Calculations on WRh₂Ba₃O₉ in P6₃/mmc with DFT-r2SCAN yield a static dielectric constant ε0 of 19.8.
Calculations on WNiDyNaO₆ in P2₁ with r2SCAN+U and HSE06 yield a static dielectric constant ε0 of 15.5.
With r2SCAN and r2SCAN+rVV10, we obtain for ScPSe₂S₂ in P-1 a static dielectric constant ε0 of 9.4.
Calculations on WMg₃N₄ in Pmn2₁ with DFT-r2SCAN yield a static dielectric constant ε0 of 8.8.
Calculations on BaGe6N8 in Imm2 with DFT-r2SCAN yield a static dielectric constant ε0 of 13.5.
With DFT-r2SCAN, we obtain for thorium oxysulfide (ThOS) in P4/nmm a static dielectric constant ε0 of 24.7.
With r2SCAN+U+rVV10 and HSE06, we obtain for chromium oxybromide (CrOBr) in Pmmn a static dielectric constant ε0 of 7.1.
Calculations on FeMg₂F₆ in P4₂/mnm with r2SCAN+U and HSE06 yield a static dielectric constant ε0 of 5.6.
Calculations on inverse trirutile MoCr₂O₆ with r2SCAN+U and HSE06 yield a static dielectric constant ε0 of 21.5.
Calculations on ferrobustamite (FeCa₅Si₆O₁₈) with r2SCAN+U and HSE06 yield a static dielectric constant ε0 of 7.3.
Calculations on VGaMg₂O₆ in R3 with DFT-r2SCAN yield a static dielectric constant ε0 of 19.9.
Calculations on Sr3GdRhO6 in R-3c with r2SCAN and HSE06 yield a static dielectric constant ε0 of 13.7.